Calculated properties

Task: estimate the hybrid DFT (HSE06) result for SnSi3 in P-4m2.
Answer: theoretical band gap 0.8 eV